First-principles data

Compound	Symmetry	System	Method	Computed smallest direct gap [eV]
rhombohedral BeMg<sub>4</sub>S<sub>3</sub>Te<sub>2</sub>	R3m	-	PBEsol	1.033
rhombohedral ordered Mg<sub>0.5</sub>Cd<sub>0.5</sub>Se<sub>0.5</sub>Te<sub>0.5</sub>	R3m	at 3 GPa	r²SCANh	2.130
orthorhombic ordered Ga<sub>0.5</sub>Al<sub>0.5</sub>BN<sub>2</sub>	Amm2	-	HSEsol	4.388
trigonal GaIn<sub>2</sub>P<sub>3</sub>	P3m1	-1.5% biaxial strain in the (0001) plane	r2SCAN	1.033
rhombohedral Ba<sub>2</sub>BiO<sub>6</sub>Sc	R-3	-	M05-2X	6.964
triclinic AuKO<sub>8</sub>Se<sub>2</sub>	P-1	-	WC	2.200
monoclinic S<sub>2</sub>Se	C2	+1.5% uniaxial strain along [010]	HSE06+D3(BJ)	2.818
tetragonal As<sub>5</sub>B<sub>2</sub>Ga<sub>3</sub>	I-4m2	on the lattice of Al3B2As5	r2SCAN	0.518